Relaxed structures from a DFT study of TaI5 adsorbed on Al-terminated Al3Ta(110) precovered with 7.2 CH3 per nm²

They can include metastable forms and reference structures, such as a clean host or a free molecule. Learned potentials proposed many of the starting structures, and made any amorphous part.

A slab (Al66C10H30I5Ta19, net moment 0.4 μB), relaxed in rev-vdW-DF2 with the first 48 atoms held:
130
Lattice="10.8783 0 0 -2.7196 12.8247 0 0 0 30" pbc="T T F"
Al 1.36 2.138 6
Al 4.079 2.138 6
Al 6.799 2.138 6
Al 9.518 2.138 6
Al -1.36 6.412 6
Al 1.36 6.412 6
Al 4.079 6.412 6
Al 6.799 6.412 6
Al -1.36 10.687 6
Al 1.36 10.687 6
Al 4.079 10.687 6
Al 6.799 10.687 6
Al 0 0 7.36
Ta 2.72 0 7.36
Al 5.439 0 7.36
Ta 8.159 0 7.36
Ta 0 4.275 7.36
Al 2.72 4.275 7.36
Ta 5.439 4.275 7.36
Al 8.159 4.275 7.36
Al 0 8.55 7.36
Ta 2.72 8.55 7.36
Al 5.439 8.55 7.36
Ta 8.159 8.55 7.36
Al 1.36 2.138 8.72
Al 4.079 2.138 8.72
Al 6.799 2.138 8.72
Al 9.518 2.138 8.72
Al -1.36 6.412 8.72
Al 1.36 6.412 8.72
Al 4.079 6.412 8.72
Al 6.799 6.412 8.72
Al -1.36 10.687 8.72
Al 1.36 10.687 8.72
Al 4.079 10.687 8.72
Al 6.799 10.687 8.72
Ta 0 0 10.079
Al 2.72 0 10.079
Ta 5.439 0 10.079
Al 8.159 0 10.079
Al 0 4.275 10.079
Ta 2.72 4.275 10.079
Al 5.439 4.275 10.079
Ta 8.159 4.275 10.079
Ta 0 8.55 10.079
Al 2.72 8.55 10.079
Ta 5.439 8.55 10.079
Al 8.159 8.55 10.079
Al 4.063 2.146 11.446
Al 9.516 2.162 11.396
Al 4.066 6.439 11.398
Al -1.339 10.663 11.368
Al 1.371 10.665 11.388
Al 1.337 2.107 11.473
Al 6.809 2.16 11.458
Al -1.355 6.404 11.454
Al 1.364 6.375 11.474
Al 6.781 6.43 11.45
Al 4.073 10.7 11.468
Al 6.814 10.691 11.453
Ta 8.185 0.019 12.699
Ta 5.398 4.3 12.712
Ta 8.18 8.553 12.704
Ta 0.034 12.766 12.696
Ta -0.052 4.231 12.819
Al 8.087 4.357 12.924
Ta 2.737 8.544 12.857
Al 5.49 8.671 12.926
Al -2.698 12.736 12.928
Al 5.457 0.09 12.974
Al 2.669 4.16 12.988
Al 0.025 8.497 12.994
Al 9.508 2.011 13.997
Al 4.072 6.327 14.003
Al -1.326 10.647 13.985
Al 1.374 10.719 14.042
Al 4.109 2.167 14.242
Al 9.454 6.586 14.247
Al 1.453 1.824 14.271
Al 6.823 2.079 14.285
Al 1.287 6.243 14.255
Al 6.761 6.406 14.274
Al 6.861 10.67 14.3
Al 4.117 10.951 14.262
H -0.328 4.361 15.019
H 3.009 8.703 15.095
C 9.872 3.497 15.301
C 3.767 7.884 15.286
H 8.938 3.964 15.635
H 4.702 8.379 15.577
H 0.037 0.751 16.234
C 1.016 1.255 16.155
C 3.892 2.603 16.202
H -0.487 3.049 16.157
C 1.713 5.773 16.176
C -1.282 6.821 16.244
H 3.338 7.387 16.167
C 3.767 11.271 16.217
C 7.077 2.085 16.285
H 2.706 5.313 16.303
C 6.443 6.273 16.265
C 6.982 10.544 16.305
H 1.788 0.498 16.377
H 2.938 3.095 16.432
H 2.881 11.912 16.354
H 4.702 3.291 16.482
H 0.973 5.025 16.502
H 5.452 5.851 16.497
H -0.342 7.319 16.515
H 8.779 7.499 16.528
H 8.059 1.671 16.562
H 7.92 10.042 16.59
H 4.634 11.822 16.609
H 6.311 1.446 16.749
H 6.987 3.093 16.719
H 7.192 5.594 16.703
H 6.149 9.951 16.717
I 0.213 10.28 16.708
H 3.964 1.694 16.818
H 9.512 5.897 16.833
H 6.535 7.247 16.772
H 3.624 10.362 16.82
H 6.961 11.534 16.789
H 1.072 2.031 16.933
H 1.64 6.624 16.869
I 2.585 8.591 19.214
I 3.819 0.043 19.445
Ta 0.588 10.288 19.639
I -1.922 9.445 19.68
I 0.853 10.183 22.29

A slab (Al66C10H30I5Ta19), relaxed in rev-vdW-DF2 with the first 48 atoms held:
130
Lattice="10.8783 0 0 -2.7196 12.8247 0 0 0 30" pbc="T T F"
Al 1.36 2.138 6
Al 4.079 2.138 6
Al 6.799 2.138 6
Al 9.518 2.138 6
Al -1.36 6.412 6
Al 1.36 6.412 6
Al 4.079 6.412 6
Al 6.799 6.412 6
Al -1.36 10.687 6
Al 1.36 10.687 6
Al 4.079 10.687 6
Al 6.799 10.687 6
Al 0 0 7.36
Ta 2.72 0 7.36
Al 5.439 0 7.36
Ta 8.159 0 7.36
Ta 0 4.275 7.36
Al 2.72 4.275 7.36
Ta 5.439 4.275 7.36
Al 8.159 4.275 7.36
Al 0 8.55 7.36
Ta 2.72 8.55 7.36
Al 5.439 8.55 7.36
Ta 8.159 8.55 7.36
Al 1.36 2.138 8.72
Al 4.079 2.138 8.72
Al 6.799 2.138 8.72
Al 9.518 2.138 8.72
Al -1.36 6.412 8.72
Al 1.36 6.412 8.72
Al 4.079 6.412 8.72
Al 6.799 6.412 8.72
Al -1.36 10.687 8.72
Al 1.36 10.687 8.72
Al 4.079 10.687 8.72
Al 6.799 10.687 8.72
Ta 0 0 10.079
Al 2.72 0 10.079
Ta 5.439 0 10.079
Al 8.159 0 10.079
Al 0 4.275 10.079
Ta 2.72 4.275 10.079
Al 5.439 4.275 10.079
Ta 8.159 4.275 10.079
Ta 0 8.55 10.079
Al 2.72 8.55 10.079
Ta 5.439 8.55 10.079
Al 8.159 8.55 10.079
Al 1.361 2.129 11.39
Al 9.531 2.119 11.383
Al 1.373 6.405 11.445
Al 6.803 6.448 11.406
Al -1.354 10.659 11.394
Al 1.344 10.676 11.399
Al 6.816 2.141 11.483
Al 4.084 2.154 11.473
Al 4.098 6.431 11.467
Al 9.499 6.387 11.464
Al 4.063 10.705 11.477
Al 6.799 10.683 11.457
Ta 2.713 0.025 12.715
Ta 8.184 0.012 12.706
Ta 0.036 4.255 12.691
Ta 5.473 4.304 12.723
Ta 2.702 8.557 12.698
Ta 8.162 8.56 12.864
Al 5.395 8.664 12.944
Al -2.696 12.784 12.876
Al 8.196 4.183 12.956
Al 2.74 4.342 13.028
Al -0.001 8.425 12.962
Al 5.44 0.06 13.083
Al 9.593 2.07 14.036
Al 6.813 6.331 14.015
Al 1.337 10.646 14.038
Al 1.326 2.106 14.064
Al -1.263 10.695 14.062
Al -1.253 6.165 14.235
Al 6.873 2.099 14.322
Al 4.073 2.229 14.285
Al 4.124 6.402 14.29
Al 1.426 6.518 14.275
Al 4.035 10.721 14.309
Al 6.804 10.896 14.256
H 7.957 8.644 15.117
C 7.226 7.807 15.344
H 6.3 8.293 15.674
C 0.048 1.905 15.805
C 0.062 10.445 15.785
C 9.214 5.505 16.103
H 0.086 0.895 16.234
H 10.011 2.402 16.198
C 3.68 2.52 16.246
H 8.256 4.96 16.154
H 7.701 7.309 16.2
H 0.117 9.422 16.182
H 0.879 11.047 16.24
C 7.17 11.123 16.234
C 7.013 2.107 16.332
H 0.824 2.522 16.303
H -0.859 4.782 16.315
C 4.421 6.35 16.287
C 1.217 6.802 16.264
C 3.858 10.631 16.314
H -0.808 10.943 16.267
H 2.819 3.193 16.396
H 8.134 11.616 16.435
H 5.417 5.957 16.545
H 0.252 7.256 16.529
H 2.012 7.496 16.576
H 2.938 10.115 16.635
H 6.383 11.785 16.626
H 6.263 1.412 16.746
H 7.994 1.746 16.681
H 4.538 3.01 16.726
H 3.681 5.671 16.737
H 4.697 10.061 16.742
H 3.472 1.574 16.773
H 6.835 3.1 16.774
H 1.315 5.872 16.846
H 4.307 7.34 16.756
H 7.146 10.172 16.789
H 3.874 11.635 16.771
H 9.227 6.258 16.905
I -1.527 8.837 18.93
I -1.113 12.562 19.027
I 8.784 0.099 19.568
I 5.693 9.177 19.605
Ta 7.789 10.866 19.853
I 8.223 10.804 22.419

A slab (Al66C10H30I5Ta19), relaxed in rev-vdW-DF2 with the first 48 atoms held:
130
Lattice="10.8783 0 0 -2.7196 12.8247 0 0 0 30" pbc="T T F"
Al 1.36 2.138 6
Al 4.079 2.138 6
Al 6.799 2.138 6
Al 9.518 2.138 6
Al -1.36 6.412 6
Al 1.36 6.412 6
Al 4.079 6.412 6
Al 6.799 6.412 6
Al -1.36 10.687 6
Al 1.36 10.687 6
Al 4.079 10.687 6
Al 6.799 10.687 6
Al 0 0 7.36
Ta 2.72 0 7.36
Al 5.439 0 7.36
Ta 8.159 0 7.36
Ta 0 4.275 7.36
Al 2.72 4.275 7.36
Ta 5.439 4.275 7.36
Al 8.159 4.275 7.36
Al 0 8.55 7.36
Ta 2.72 8.55 7.36
Al 5.439 8.55 7.36
Ta 8.159 8.55 7.36
Al 1.36 2.138 8.72
Al 4.079 2.138 8.72
Al 6.799 2.138 8.72
Al 9.518 2.138 8.72
Al -1.36 6.412 8.72
Al 1.36 6.412 8.72
Al 4.079 6.412 8.72
Al 6.799 6.412 8.72
Al -1.36 10.687 8.72
Al 1.36 10.687 8.72
Al 4.079 10.687 8.72
Al 6.799 10.687 8.72
Ta 0 0 10.079
Al 2.72 0 10.079
Ta 5.439 0 10.079
Al 8.159 0 10.079
Al 0 4.275 10.079
Ta 2.72 4.275 10.079
Al 5.439 4.275 10.079
Ta 8.159 4.275 10.079
Ta 0 8.55 10.079
Al 2.72 8.55 10.079
Ta 5.439 8.55 10.079
Al 8.159 8.55 10.079
Al 1.35 10.676 11.335
Al 1.381 2.136 11.387
Al 4.077 2.155 11.399
Al 1.339 6.421 11.447
Al 4.098 6.437 11.447
Al 6.806 6.444 11.402
Al 6.803 2.136 11.47
Al 9.544 2.114 11.466
Al 9.501 6.381 11.494
Al -1.366 10.655 11.468
Al 4.061 10.703 11.476
Al 6.795 10.685 11.466
Ta 8.158 0.011 12.713
Ta 0.058 4.224 12.694
Ta 5.454 4.295 12.703
Ta 2.688 8.549 12.708
Ta 0.023 12.79 12.719
Ta 8.128 8.532 12.845
Al 2.751 4.405 12.945
Al 5.378 8.662 12.939
Al 8.195 4.114 12.971
Al -0.032 8.454 13.001
Al -2.688 12.821 12.967
Al 5.457 0.037 13.053
Al 1.38 10.662 13.899
Al 1.46 2.197 14.042
Al 6.817 6.303 14.001
Al 4.065 2.211 14.05
Al 9.589 2.047 14.31
Al 6.781 2.102 14.306
Al -1.251 6.062 14.295
Al 1.396 6.44 14.252
Al 4.121 6.384 14.273
Al -1.302 10.651 14.271
Al 4.032 10.723 14.307
Al 6.767 10.898 14.258
H 7.916 8.645 15.078
C 7.187 7.807 15.31
H 6.259 8.293 15.633
C 2.785 2.462 15.781
H 2.831 3.503 16.134
H 1.894 1.99 16.247
C 9.209 5.603 16.207
C 1.187 6.976 16.192
H 7.66 7.318 16.172
C -0.74 10.416 16.198
C 6.983 11.121 16.247
C 9.979 1.803 16.274
H 3.585 1.877 16.287
C 6.628 2.292 16.312
H 8.238 5.096 16.338
C 4.37 6.334 16.272
H 0.28 10.006 16.305
C 3.763 10.543 16.294
H -0.03 1.143 16.435
H 0.26 7.541 16.366
H 2.029 7.636 16.445
H -0.883 4.877 16.468
H 5.331 5.872 16.546
H 2.774 10.122 16.538
H 7.885 11.697 16.494
H 5.703 2.819 16.596
H 6.121 11.712 16.584
H 7.474 2.871 16.708
H 3.576 5.718 16.724
H 4.316 7.332 16.734
H -1.418 9.731 16.733
H 4.519 9.867 16.727
H -0.75 11.39 16.714
H 6.641 1.293 16.776
H 9.135 1.314 16.781
H 10.181 2.76 16.78
H 7.009 10.184 16.822
H 3.852 11.516 16.803
H 1.194 6.113 16.875
H 9.269 6.43 16.93
I 4.251 0.057 18.685
I 4.024 3.735 19.356
I 7.901 0.059 19.557
I 7.75 3.81 19.752
Ta 5.901 1.849 19.897
I 5.457 1.523 22.444
